| Formula | Symmetry | System | Method | Maximum atom-resolved spin moment [Bohr magnetons] |
|---|---|---|---|---|
| RhBaAsO6 | P312 | - | HSE | 1.023 |
| manganese metasilicate | R-3 | under biaxial strain of -0.8% in the (0001) plane | r2SCAN+rVV10 | 4.477 |
| silver iron sulfide | I-4 | - | mTASK | 3.815 |
| InVAsF6 | P3 | - | r²SCAN | 2.359 |